First-principles data

amorphous In-Ga-Zn-O (In:Ga:Zn = 3:1:1), O atom (bonded to 2 In, 1 Ga and 1 Zn; 3.44 Å from the defect) at an O vacancy (charge +2; the missing O was bonded to 1 In and 3 Zn; nearest metals Zn at 2.2 Å, Zn at 2.6 Å, In at 2.7 Å, Zn at 2.7 Å and Zn at 3.3 Å) by HSE06 on r²SCAN geometries (remark: such values missed their lab check; a learned potential made the glass) => ¹⁷O quadrupolar coupling constant C_Q 2.83 MHz